According to DFT (PBEsol), the Ag electrode on InP(110) with a spacer of MgS 2 planes thick has a work per unit area to separate the interface into two free surfaces of 1.14 J/m².
At the DFT (PBEsol) level, Al12 W1 (Im-3) (compare: mixture) shows a PBEsol equilibrium volume of 16.47 Å³ per atom and a PBEsol formation energy of -0.069 eV atom⁻¹.
At the r2SCAN meta-GGA level, BaLa3Al4Ge2 (Amm2) shows a formation energy of -0.64 eV atom⁻¹.
According to our DFT code (r²SCAN), GaSb incorporating 20% GaAs and 10^19.3 zinc atoms per cm³, grown at 600 °C with anion share 0.9 under a hydrogen pressure of 10^−1 bar and subsequently heat-treated at 400 °C (remark: in holes, at the solubility limit) has a log10 doping limit (cm⁻³) of 20.69.
According to VASP (PBEsol with hybrid band edges), gallium-doped GeO2 with a dopant concentration of 10^16 cm⁻³, annealed at 1000 °C after growth at 1000 °C, an anion share of 1 and a hydrogen partial pressure of 10^0 bar (remark: hydrogen from H2 or its compound with the anion, whichever gives it the lower chemical potential) has an acceptor level above the valence band maximum of 0.178 eV.
According to HSE (33% exact exchange) with PBEsol spin-orbit shift, zinc-doped GaSb with a dopant concentration of 10^20.05 cm⁻³, annealed at 400 °C after growth at 700 °C, an anion share of 0.6 and a hydrogen partial pressure of 10^−1 bar has an acceptor level above the valence band maximum of 0.0106 eV.
According to r2SCAN meta-GGA, Ba1 Ca1 S2 Se2 Si1 (Pnma) has a formation energy of -1.70 eV atom⁻¹.
At the DFT (PBE) level, a (11-20) slab of Ac1 La2 (P6/mmm) shows an electron work function of 3.03 eV.